Q: What does r2SCAN+rVV10 on rescaled r2SCAN geometries give for Vac_V^{0} in V2N (space group P-31m) (V chemical potential set to that of the pure element) (remark: not checked against measurements)?
A: The formation enthalpy is 2.87 eV.